r2SCAN run on LaAgAu2 (Fm-3m), 197Au Mössbauer spectroscopy finished: quadrupolar splitting for Au = 0.00 mm/s
r2SCAN+rVV10 run on C6H13N3O11P2Zn2 (P-1) finished: E_above_hull = 101 meV/atom, E_coh = 4.62 eV atom⁻¹, density = 2.34 g/cm³
r2SCAN run on Mg6Pt5Zn (P2/m) finished: reflectance (λ = 450 nm) = 63 %, reflectance (λ = 550 nm) = 67 %, reflectance (λ = 633 nm) = 67 %, reflectance (λ = 650 nm) = 67 %
r2SCAN run on Pd8Ga2Sb (C2/m) finished: absorption cross section per unit volume of a small sphere in water from 400 to 700 nm = 21 μm²/μm³, absorption cross section per unit volume of a small sphere in water from 700 to 1350 nm = 5.8 μm²/μm³
HSE06 run on LiSrYS3 (C2/m) finished: theoretical band gap = 2.61 eV
r2SCAN+rVV10 run on BiSn2Te3 (Immm) finished: Sn–Te nearest-neighbor distance = 3.17 Å, Bi–Te nearest-neighbor distance = 3.18 Å
r2SCAN run on Sc2CuAu3 (P4mm) finished: density of electronic states at ε_F = 0.32 per eV per atom
r2SCAN run on Pt5AgZn4 (P4/mmm) finished: theoretical band-gap energy (incl. SOC) = 0.00 eV